Task: estimate the DFT (PBE) result for orthorhombic lanthanum titanium trioxide (treated as non-magnetic).
Answer: formation energy per atom -3.20 eV atom⁻¹

Task: estimate the r2SCAN+U+rVV10 result for orthorhombic rubidium tetrachloroferrate(III) in Pnma.
Answer: formation energy per atom -1.50 eV atom⁻¹

Task: estimate the DFT (PBE) result for cubic cesium calcium ytterbium fluoride (Cs2CaYbF6) in Fm-3m.
Answer: magnetic moment 0.00 μB/atom

Task: estimate the hybrid DFT (HSE06) result for trigonal lithium aluminum telluride in P3m1.
Answer: calculated E_gap 1.01 eV